DFT (PBEsol) predicts that the (100) surface of MgZnF4 (P-421m) (7.1 Å film) has an electron affinity of 3.77 eV.
DFT (PBEsol) gives the (110) surface of Al2PAs (Pmn21) (10.2 Å film) an electron affinity of 3.93 eV.
DFT (PBEsol) predicts that the (001) surface of LaAsO3 (P21/m) (12.1 Å film) has an electron affinity of 2.46 eV.
DFT (PBE) predicts that the (001) surface of strontianite (SrCO3) (Pnma) (12.7 Å film) (remark: doubtful) has an electron affinity of 0.86 eV.
DFT (LDA) predicts that an isolated sheet of monoclinic Bi₂Sb₂SeTe₅ (Pm) (2 layers) (remark: doubtful) has an electron affinity of 4.56 eV.
DFT (r2SCAN) predicts that the rhombohedral InAlAsBi(112̄0) surface (R3m) (15.6 Å film) has an electron affinity of 4.18 eV.
revPBE+D3(BJ) gives the (001) surface of LiAlO2 (P41212) (6.3 Å film) an electron affinity of 2.28 eV.
HSE06@PBE gives an isolated sheet of orthorhombic GeAsSe (Pnna) (2 layers) an electron affinity of 3.57 eV.
HSE06@PBE gives the (100) surface of BeAgGaS3 (P-1) (14.6 Å film) an electron affinity of 5.18 eV.
Measurements on CdS (P63mc) find an electron affinity of 4.5 eV (approximate value). DFT (PBE) gives the (110) surface of zinc-blende CdS (F-43m) (18.7 Å film) an electron affinity of 4.66 eV.
DFT (PBEsol) predicts that the monoclinic PdPtSe₄(010) surface (P2₁/c) (5.9 Å film) has an electron affinity of 4.26 eV.
r2SCAN+D4 gives an isolated sheet of monoclinic aluminum chloride (C2/m) (4 layers) an electron affinity of 2.21 eV.